{"compound": "scheelite-type strontium molybdate", "observed": "density = 4.662 g/cm³ (scheelite)", "method": "r2SCAN", "mass density [g/cm3]": 4.69, "E_compound − E_competing phases [meV/atom]": -256, "cohesive energy [eV per atom]": 5.90}
{"compound": "Sn2Ni9V", "space_group": "P4/mmm", "method": "r2SCAN", "mass density [g/cm3]": 9.44, "E_compound − E_competing phases [meV/atom]": 6, "cohesive energy [eV per atom]": 4.58, "Fermi-level density of states [per eV per atom]": 0.39}
{"compound": "GaRuCo", "space_group": "P63/mmc", "method": "OFR2", "mass density [g/cm3]": 10.11, "Fermi-level density of states [per eV per atom]": 1.27}
{"compound": "KMo3Se3", "space_group": "P63/m", "method": "r2SCAN", "mass density [g/cm3]": 5.71, "E_compound − E_competing phases [meV/atom]": -113, "cohesive energy [eV per atom]": 4.46}
{"compound": "zinc-blende iron mononitride", "method": "PBEsol", "mass density [g/cm3]": 6.38, "E_compound − E_competing phases [meV/atom]": -158, "Fermi-level density of states [per eV per atom]": 0.62}
{"compound": "Mg3WN4", "space_group": "I4/mmm", "method": "r2SCAN", "mass density [g/cm3]": 6.56, "E_compound − E_competing phases [meV/atom]": 188, "cohesive energy [eV per atom]": 4.92, "Fermi-level density of states [per eV per atom]": 0.10}
{"compound": "Ti2Si", "space_group": "I4/mcm", "method": "r2SCAN", "mass density [g/cm3]": 4.44, "E_compound − E_competing phases [meV/atom]": -1, "cohesive energy [eV per atom]": 5.39, "Fermi-level density of states [per eV per atom]": 0.43}
{"compound": "In2Te2Se", "space_group": "Cc", "method": "r2SCAN+rVV10", "mass density [g/cm3]": 5.52, "E_compound − E_competing phases [meV/atom]": 11, "cohesive energy [eV per atom]": 3.09}
{"compound": "Y3ZnIn2", "space_group": "P4/mmm", "method": "PBEsol", "mass density [g/cm3]": 6.42, "E_compound − E_competing phases [meV/atom]": -2, "Fermi-level density of states [per eV per atom]": 0.59}
{"compound": "AlBa2SbS5", "space_group": "Pnma", "method": "r2SCAN+rVV10", "mass density [g/cm3]": 4.01, "E_compound − E_competing phases [meV/atom]": -21, "cohesive energy [eV per atom]": 4.59}
{"compound": "Zn2Ca", "space_group": "P63/mmc", "method": "PBEsol", "mass density [g/cm3]": 4.98, "E_compound − E_competing phases [meV/atom]": 8, "Fermi-level density of states [per eV per atom]": 0.47}
{"compound": "Ru2VIn", "space_group": "P4/mmm", "method": "r2SCAN", "mass density [g/cm3]": 10.26, "E_compound − E_competing phases [meV/atom]": -1, "cohesive energy [eV per atom]": 5.18, "Fermi-level density of states [per eV per atom]": 0.46}